Computed values

a-InGaZnO4, In atom (neighbours O at 2.11, 2.12, 2.20 and 2.24 Å; H at 1.78 Å; nearest metal Zn at 3.01 Å; 1.78 Å from the defect) at an O vacancy holding one H (charge -1; as H on metal; the missing O was bonded to 2 In and 1 Zn; nearest metals In at 2.0 Å, In at 2.1 Å, Zn at 2.4 Å, Ga at 2.8 Å and Ga at 2.9 Å) / r2SCAN meta-GGA (remark: not checked against measurements; a learned potential made the glass; metals trap two of the electrons, and in HSE06 such forms are almost never as stable as charge +1; without the cell's charged background, about 0.2 eV higher per unit of positive charge; with the core hole its sign may differ) / initial-state contribution to the In 1s binding energy shift from the average over In atoms in the defect-free film 0.36 eV / initial-state In 1s core-level shift (CLS) from the same atom's binding energy in the pristine structure 0.40 eV